First-principles data

Na3AgIn2 (Fd-3m, no. 227) | r2SCAN | nearest-neighbour bond length d(Ag–In): 2.95 Å | nearest-neighbour bond length d(Na–In): 3.28 Å
Ba3AgAu (P-1, no. 2) | r2SCAN | shortest Ag–Ag bond length: 3.03 Å | nearest-neighbour bond length d(Ag–Au): 3.16 Å | nearest-neighbour bond length d(Ba–Au): 3.35 Å